{"compound": "the aqueous conversion of [Ti(C5H7O2)(OH)3(H2O)] (distorted octahedral, singlet, ligand bound by 2 carbonyl O) to [Ti(C5H7O2)(OH)3] (trigonal bipyramidal, singlet, ligand bound by 2 carbonyl O)", "system": "balanced by liquid water; ligand, in any protonation state: acetylacetonate", "method": "r2SCAN-D4/SMD//B3LYP-D4 with no outer waters", "remark": "not checked against measurements", "standard Gibbs energy difference (products − reactants) at 25 °C [kJ/mol]": 5.4}